With DFT-r2SCAN, we obtain for B2S3 in Cmc21 (+0.5% uniaxial strain along [100]) a ΔE vs. the undeformed cell of 0.192 meV/atom and a uniaxial stress (tension positive) of 0.845 GPa.

With DFT-PBEsol, we obtain for I$_2$KTl in #160 (+3% uniaxial strain along [11-20]) a ΔE vs. the undeformed cell of 1.109 meV/atom and a uniaxial stress (tension positive) of 0.280 GPa.